Calculated properties

| Compound | Space group | System | Functional | Remark | E_surf [J/m^2] |
|---|---|---|---|---|---|
| tetragonal W₂RuNi | I4/mmm | (1 0 0) surface plane, slab thickness = 5.7 Å | DFT-HSE06 | doubtful: it includes the strain energy of another functional's geometry | 3.53 |
| orthorhombic ordered Cd₀.₈Zn₀.₂Se₀.₄Te₀.₆ | Imm2 | (0 1 0) surface plane, slab thickness = 6.6 Å | MACE-MPA-0 (machine-learned potential) | - | 0.22 |